Simulation summary

[r2SCAN] Sc14HfNb (Amm2): on-site magnetic moment m_Nb = -0.35 μB
[r2SCAN] Sc12RuAl3 (P4/mmm): calculated energy gap = 0.00 eV